Computed values

Crystal & Symmetry & Method & Maximum polar LO phonon wavenumber [cm^-1] \\
\hline
monoclinic F9PdPt2 & C2 & r²SCAN and PBEsol+U & 608 \\
monoclinic Cs4IrO4 & C2/m & r²SCAN and HSE06 & 644 \\
SrCa2S3 & Immm & r2SCAN meta-GGA & 333 \\
monoclinic Br5Pr2 & P21/m & r²SCAN+rVV10 and PBEsol & 190 \\
calcium magnesium orthosilicate olivine & - & r2SCAN meta-GGA & 1048 \\
HgCd3Te4 & I-42m & r²SCAN and r²SCAN+rVV10 & 162 \\
triclinic Tl2Zn(H2P2O7)2·2H2O & P-1 & r2SCAN meta-GGA & 3451 \\
NaHoSe2 & R-3m & r²SCAN and r²SCAN+rVV10 & 227 \\
ZnMnF5 & C2/c & r²SCAN+U and HSE06 & 732 \\
rhombohedral ordered Mg0.5Cd0.5Se0.5S0.5 & R3m & r²SCAN and r²SCAN+rVV10 & 356 \\
CaPtTeO6 & P312 & r2SCAN meta-GGA & 692 \\
hexagonal cadmium dibromide (CdBr2) & P63mc & r²SCAN and r²SCAN+rVV10 & 183 \\
post-aragonite SrCO3 & Pmmn & r2SCAN meta-GGA & 1557 \\
orthorhombic Al2Ca5N8Si2 & Pbcn & r2SCAN meta-GGA & 992 \\
rhombohedral AlCdSbTe & R3m & r²SCAN and r²SCAN+rVV10 & 321 \\
K2MoO2S2 & C2/c & r²SCAN and r²SCAN+rVV10 & 909 \\
triclinic AsBaF7 & P-1 & r2SCAN meta-GGA & 742 \\
cubic rubidium hexachloroplumbate(IV) (Rb2PbCl6) & Fm-3m & r²SCAN and r²SCAN+rVV10 & 292 \\
monoclinic AgGaS3Zn & Cm & r2SCAN meta-GGA & 410 \\
monoclinic calcium pentahydridoaluminate (CaAlH5) & P21/c & r2SCAN meta-GGA & 1804 \\
Ba3AgBiO6 & R-3c & r2SCAN meta-GGA & 538 \\
triclinic Gd4O12Zr3 & P-1 & DFT (PBEsol) & 687 \\
trigonal Cu2Mg2P4Sr3 & P-3m1 & r2SCAN meta-GGA & 370 \\
trigonal FeO6TeY & P-31c & r²SCAN+U and HSE06 & 742 \\
monoclinic BS3Tl3 & P21/m & r2SCAN meta-GGA & 837 \\
triclinic CuO6Y3 & P-1 & r2SCAN meta-GGA & 674 \\
monoclinic AlBaF7Zn & P21/c & r2SCAN meta-GGA & 676 \\
CuWO4 & P-1 & r²SCAN and HSE06 & 1034 \\
orthorhombic InS4ScZn & Imma & r2SCAN meta-GGA & 386 \\
monoclinic Se4Te & Cc & r²SCAN and r²SCAN+rVV10 & 281 \\
orthorhombic AgCo2F8Zn & Cmmm & r²SCAN+U and HSE06 & 503 \\
sarcopside-type cobaltous phosphate & - & r²SCAN+U and HSE06 & 1151 \\